{"formula": "hexagonal Ca5Sb3", "sg": "P63/mcm", "xc": "r²SCAN+rVV10", "rms displacement at 298 K (Ca, c) [Å]": 0.149, "rms displacement at 298 K (Ca, perpendicular to c) [Å]": 0.104, "rms displacement at 298 K (Sb, c) [Å]": 0.117, "rms displacement at 298 K (Sb, perpendicular to c) [Å]": 0.086}
{"formula": "triclinic CoO8P2Ti", "sg": "P-1", "xc": "r²SCAN+U", "rms displacement at 298 K (P, a) [Å]": 0.076, "rms displacement at 298 K (P, b) [Å]": 0.071, "rms displacement at 298 K (P, c) [Å]": 0.073, "rms displacement at 298 K (O, a) [Å]": 0.090, "rms displacement at 298 K (O, b) [Å]": 0.090, "rms displacement at 298 K (O, c) [Å]": 0.091}